Simulation summary

When a Ga atom (bonded to 4 O; 3.56 Å from the defect) at an O vacancy (charge +2; the missing O was bonded to 3 Ga; nearest metals Ga at 2.4 Å, Ga at 2.8 Å, Ga at 2.9 Å, Ga at 3.2 Å and Ga at 3.3 Å) in amorphous In-Ga-Zn-O (In:Ga:Zn = 1:4:1) is calculated with DFT (r2SCAN) (remark: such values missed their lab check; a learned potential made the glass; includes a lasting rearrangement of the glass; the sign means little, as η is near 1), the ⁷¹Ga C_Q is -19.9 MHz and the quadrupolar asymmetry is 1.